- one helium atom introduced into the amorphous Ti₃₇Al₂₇C₃₆ structure, in one cell, at the most stable site, with nearby atoms Ti 1.87, Al 2.41, Al 2.48 Å away: DFT-r2SCAN (remark: a learned potential made the glass) ν_min of the three He modes (host fixed) 355 1/cm, He local vibrational mode (LVM) frequency (middle of three, fixed host) 464 1/cm, vibrational frequency ν_max of He (highest of 3 modes, fixed host) 932 1/cm